crystal, space group, case, functional, remark, total magnetic moment per cell [μ_B], largest atomic spin magnetic moment [μ_B]
La2FeAlO6, C2/m, "Si substituting for Al, 1 in 4", r²SCAN, not the ground state, 19, 3.990
AlBNP, R3m, "neutral B vacancy, 64-atom cell", TASK, "doubtful: the moment doesn't fit the electron count, so bands are partly filled on this k-mesh", 0.780, 0.108
akimotoite (MgSiO₃), -, "Y dopant on a Mg site, substitution level 1/8", MS-PBEl, -, 0.924, 0.519
InNaSe₂, R3̄m, "Hg dopant on an In site, substitution level 1/7", GGA-PBEsol, "doubtful: the moment doesn't fit the electron count, so bands are partly filled on this k-mesh", 0.853, 0.063